compound	symmetry	method	mean atomic volume [Å³/atom]
ZrIrSi	No. 62	vdW-DF2	17.2
AuAgSn4	No. 119	PBEsol	23.5